Computed values

compound	symmetry	system	theory	remark	result
(112̄0)-oriented rhombohedral Zn₄HgTe₅ surface	R3m	6.5 Å thick layer	GGA-PBEsol	-	calculated energy band gap 1.4 eV
NpH2	Fm-3m	-	MACE-MPA-0 (machine-learned potential)	not the ground state	average volume per atom 12 Å3/atom